Computed values

Task: estimate the TASK on r2SCAN geometries result for InP (space group F-43m) doped with 6.1×10²⁰ cm⁻³ Cd occupying 3.12% of the In sublattice (periodic array of neutral dopants, at the undoped r2SCAN+rVV10 lattice, no spin-orbit coupling) (remark: the same calculation in HSE06 missed its lab check).
Answer: theoretical Δ(E_C − E_V) of the pristine host with the same density p of jellium-compensated holes 0.015 eV, upward shift of the absorption onset energy (pristine host, same hole density, uniform neutralising background) 0.343 eV, optical mass m_opt with the acceptors replaced by host atoms and jellium at the same hole count 0.500 m_e and unscreened plasmon energy of the undoped host at matched hole density in a homogeneous neutralizing background 1.30 eV

Q: What does r2SCAN+rVV10 give for the antipolar Pbca polymorph of Hf0.5Zr0.5O2 co-substituted with aluminum (3.12% of metal sites) and yttrium (3.12% of metal sites) and compensated by oxygen vacancies (1.56% of oxygen sites) (stress-free, one quasi-random Hf15Zr15AlYO63 cell) (remark: not checked against measurements)?
A: The shortest edge length of the pseudo-cubic unit cell is 5.016 angstrom, the median of the three pseudocubic lattice parameters is 5.074 angstrom and the longest pseudocubic axis is 5.232 angstrom.

Q: What does binary-encounter-Bethe (BEB) theory on Hartree-Fock orbitals with an ωB97M-V threshold give for gaseous HfHCl (name: chlorohydridohafnium) (remark: not checked against measurements; Hartree-Fock's electronic state may differ from DFT's; spin-contaminated)?
A: The σ_ion (total, electron impact, 8 eV) is 0.0964 Å², the σ_ion (total, electron impact, 10 eV) is 0.732 Å², the σ_ion (total, electron impact, 12 eV) is 1.35 Å², the σ_ion (total, electron impact, 15 eV) is 2.81 Å², the σ_ion (total, electron impact, 20 eV) is 5.08 Å² and the σ_ion (total, electron impact, 30 eV) is 7.48 Å².

Task: estimate the ωB97M-V/SMD//B3LYP-D4 result for GeH(SiH3)2–GeH3 in aqueous solution (before any attack on the bond shown by the dash).
Answer: Wiberg bond order (WBO) of the germanium–germanium bond to the leaving group 0.99, net atomic charge of the germanium centre from intrinsic atomic orbitals -0.08 e, net atomic charge of the leaving Ge from IAO population analysis 0.29 e, highest occupied orbital eigenvalue ε_H -9.432 eV and LUMO energy level (E_LUMO, potentially a diffuse state) 1.057 eV

Q: What does rev-vdW-DF2 give for *CH3N(CH2)NH2 → *CH3N(CH)NH2 + *H over Ni(111) (remark: this method missed its lab check)?
A: The energy barrier for the surface reaction from the adsorbed initial state is 0.59 eV.

Task: estimate the PBEsol on HSE06 geometries result for a vacancy–Zr defect pair (v_O–Zr_Si) in alpha-quartz SiO2 (P3_221) (charge +1, spin 1/2, about C1 symmetry, nucleus: Zr with 3 O at 1.89 Å, part of the defect, 3.03 Å from the atom with the most spin) (remark: this charge is never the stable one; the isotropic part is numerically unsure by about 3 MHz; the isotropic part lacks core polarization).
Answer: ⁹¹Zr isotropic hyperfine coupling constant -263 MHz

Task: estimate the rev-vdW-DF2 result for ring cleavage of surface-bound cyclo[CCCHCHCH] to give the open-chain species CCHCHCHC* on Ru(10-11) (remark: this method missed its lab check; no saddle, as the path falls straight to the products).
Answer: barrier along the proposed path, relative to the adsorbed reactant 0.70 eV

Task: estimate the HSE06-D3(BJ)//r2SCAN+rVV10 result for (dimethylamino)trimethylsilane adsorbed on bare amorphous HfO2 surface (1.19 nm² cell) (remark: not checked against measurements; one patch of a glass that a learned potential made).
Answer: E_ads of the molecule (negative = bound) -1.94 eV

Q: What does one-shot HSE06 on r2SCAN+rVV10 orbitals and geometries give for a free-standing ZrO2 slab (parent phase: polar orthorhombic Pca21, orientation: (101), cation layers: 8) (polar axis c, with 3 NH3 taken up on each face per 37 Å² cell) (remark: not checked against measurements)?
A: The E_rel of the parent crystal (reference: bulk monoclinic P21/c) is 62.4 meV per cation.

Q: What does B2GP-PLYP-D3(BJ)//ωB97X-D3(BJ) give for the splitting of a free TaF4(NH2) molecule into neutral TaF3(NH2) and F fragments (remark: not checked against measurements)?
A: The BDE(0 K) is 6.29 eV.

Task: estimate the transition-state theory on rev-vdW-DF2//r2SCAN+rVV10 result for tricarbonyl(trimethylenemethane)ruthenium adsorbed on clean TiSi2(001) with the C54 structure (1.57 nm² cell, gas at 10 Pa) (remark: not checked against measurements; the slab has a lower form).
Answer: log₁₀ of the equilibrium fractional surface coverage of the undissociated molecule at 250 °C, reactions excluded 0.0

Q: What does DFT (r2SCAN) give for an In atom (neighbours O at 2.08, 2.13, 2.13, 2.22 and 2.39 Å; nearest metal Zn at 3.13 Å; 2.81 Å from the defect) at an O vacancy holding one H (charge 0; as H on metal; the missing O was bonded to 3 In and 1 Ga; nearest metals In at 1.9 Å, Zn at 2.1 Å, In at 2.3 Å, Ga at 3.0 Å and Ga at 3.5 Å) in amorphous InGaZnO4 of low density (5.53 g/cm³) (remark: not checked against measurements; a learned potential made the glass; this method's Ga and In couplings were 30 to 70% too small in two measured radicals; the isotropic part lacks core polarization; this form is never the stable one in HSE06)?
A: The Fermi contact term for ¹¹⁵In is 310 MHz, the principal value of A(¹¹⁵In) with the smallest magnitude is 304 MHz, the ¹¹⁵In HFCC (intermediate-magnitude principal component) is 304 MHz and the ¹¹⁵In HFCC (largest-magnitude principal component) is 323 MHz.

Task: estimate the r2SCAN+rVV10//rev-vdW-DF2 result for Pt(cyclo[C(CH2)CHCHCHCH])(CH3)3 adsorbed on Si-terminated PtSi(011) (axes b < a < c) (remark: the same calculation in rev-vdW-DF2 missed its lab check; a pose with a barely broken bond is lower; some starts fell apart, so it may be short-lived).
Answer: reaction energy of formation from solid platinum, gaseous CH4 and gaseous H2 9.21 eV

Task: estimate the hybrid DFT (HSE06) result for Ni on Zn's site in zinc-blende ZnSe (F-43m) (remark: this method missed its lab check on levels).
Answer: full width at half maximum of the emission band at 300 K for hole capture at charge -1 0.26 eV

Task: estimate the PBE0-D3(BJ)/SMD//B3LYP-D4 with no outer waters result for the aqueous conversion of [NbO(C3H2O4)(OH)(H2O)2] (distorted octahedral, singlet, ligand bound by 2 carboxyl O) to [NbO(C3H3O4)(OH)2(H2O)] (octahedral, singlet, ligand bound by 2 carboxyl O, protonated at carboxyl O) (balanced by liquid water; ligand, in any protonation state: malonate) (remark: not checked against measurements).
Answer: standard Gibbs energy change (ΔG°, 25 °C) 1.3 kJ mol⁻¹

Task: estimate the ωB97X-D3(BJ) result for gaseous PCl2(OiPr)⁻ (doublet, anion of: dichloro(isopropoxy)phosphine).
Answer: shortest P–Cl bond length (central atom to ligand) 2.365 angstrom, maximum P–Cl distance (central atom to ligand) 2.470 angstrom, d(P–O) 1.618 angstrom, Cl-P-Cl bond angle 161 deg, smallest ∠(Cl–P–O) 91 deg and widest Cl–P–O angle 94 deg